DFT results

Q: What does AM05 give for a v(As)^0 center (site 6 of 6) in Ga5Al3As6Sb2 in Pm, No. 6 (simulation box of 32 atoms) (remark: doubtful)?
A: The net spin magnetic moment per cell is 0.332 μ_B and the highest spin magnetic moment among all atomic sites is 0.040 μ_B.

Q: What does vdW-DF2 give for the LaIrGe2Si(100) surface in I4mm, No. 107 (slab thickness = 8.8 Å)?
A: The average DOS within approximately ±0.2 eV of the Fermi level is 0.529 states/eV per atom.

Task: estimate the HISS result for the (11-20) surface of ScTe in P63/mmc (8.1 Å film).
Answer: average DOS within approximately ±0.4 eV of the Fermi level 0.638 states/eV per atom

Q: What does r2SCAN+rVV10 give for a Ga(Al) center in YPd5Al2 in Fmmm, No. 69 (1/8 substitution) (remark: doubtful)?
A: The average DOS within approximately ±0.4 eV of the Fermi level is 0.249 states/eV per atom.

Q: What does PET-OMat-S (machine-learned potential) give for Fe5Ge3 in Im-3m, No. 229?
A: The bulk modulus B is 190 GPa.

Q: What does CAM-B3LYP give for Li3TaNb2Co3Al3 in Cc, No. 9?
A: The V/N is 13 Å3/atom.

Q: What does PBEsol give for the BaZnSi(11-20) surface in P63/mmc, No. 194 (slab thickness = 8.6 Å)?
A: The average DOS within approximately ±0.2 eV of the Fermi level is 0.234 states/eV per atom.

Q: What does LAK give for orthorhombic LaInO3 in Pnma, No. 62?
A: The calculated VBM–CBM gap is 3.9 eV.

Task: estimate the N12 result for Hg substituting for In (site 2 of 2) in In3AlSb4 in I-42m (1 in 12) (remark: doubtful: it includes the strain energy of another functional's geometry).
Answer: energy of substitution 0.7 eV

Task: estimate the r2SCAN result for a N(C) center in MgLa2MnC in P4/mmm, No. 123 (1/6 substitution).
Answer: average DOS within approximately ±0.4 eV of the Fermi level 0.660 states/eV per atom, spin polarisation near the Fermi level 7.09 %, net spin magnetic moment per cell 14.03 μ_B and highest spin magnetic moment among all atomic sites 3.229 μ_B

Task: estimate the HSE06 result for TiSiC2 in R3m, No. 160.
Answer: calculated VBM–CBM gap 1.7 eV

Task: estimate the r2SCAN+D3(BJ)-ATM result for a Ba(Rb) center in RbNaMg2P2 in P4mm, No. 99 (1/8 substitution).
Answer: energy of substitution 0.0 eV